DFT results

- willemite-II Si3N4 (I-43d), C substituting for N, 1 in 16: RPBE total spin moment per cell 1 μB, max. atomic spin moment ms 0.634 μB